Calculations on a slab model of the monoclinic ZrO₂ (111) surface (P21/c, free-standing, 5 cation layers) (with 1 × (O replaced by 2 F) on each face per 49 Å² cell) with r2SCAN+rVV10 (remark: not checked against measurements) yield a cation sublattice layer spacing L1–L2 (L1 at the surface, both faces averaged) of 2.841 Å and a cation sublattice layer spacing L2–L3 (L1 at the surface, both faces averaged) of 2.839 Å.
Calculations on an unsupported 6-cation-layer Hf₀.₅Zr₀.₅O₂ (010) slab cleaved from the antipolar Pbca phase (indexed on a 10.0 × 5.2 × 5.1 Å cell, Hf and Zr in alternate planes, at -3% biaxial strain, bare) with r2SCAN+rVV10 (remark: not checked against measurements) yield a cation sublattice layer spacing L1–L2 (L1 at the surface, both faces averaged) of 2.681 Å, a cation sublattice layer spacing L2–L3 (L1 at the surface, both faces averaged) of 2.689 Å and a cation sublattice layer spacing L3–L4 (L1 at the surface, both faces averaged) of 2.673 Å.